Formula  Space group  Method  Result
TlCrS2  R3m  DFT (r2SCAN)  effective density of states in the valence band at room temperature 1.2e+19 cm^-3; splitting between the top valence band and the next same-spin band 0.70 eV; magnitude of the VBM offset between spin channels 0.08 eV
Sc2Se2S  C2/m  DFT (r2SCAN)  m_e* (DOS) 1.3 m₀; CB effective density of states at room temperature 3.9e+19 cm^-3; E_CB2 − E_CB1 0.10 eV; m_h* 0.54 m₀; valence-band density-of-states effective mass 0.57 m₀; effective density of states in the valence band at room temperature 1.1e+19 cm^-3
PuNiSrS₃  No. 63  DFT (r2SCAN)  n(Ni 3d) per atom summed over filled states 8.8; centre of gravity of the occupied Ni 3d states with respect to the Fermi energy -1.74 eV; n(Pu 6d) per atom summed over filled states 2.4; n(Pu 5f) per atom summed over filled states 5.3; centre of gravity of the occupied Pu 5f states with respect to the Fermi energy -1.42 eV; n(S 3p) per atom summed over filled states 4.8
LaCu3Al2  Cmcm  DFT (r2SCAN)  reflectance at 450 nm 55 %; reflectance at 550 nm 54 %; reflectance at 633 nm 52 %; reflectance at 650 nm 52 %